crystal	symmetry	method	E$_f$ [eV per atom]
boron carbide (B$_{13}$C$_2$)	-	RPBE	-0.10
monoclinic ordered SnS$_{0.5}$Se$_{0.5}$	#12	PBEsol	-0.45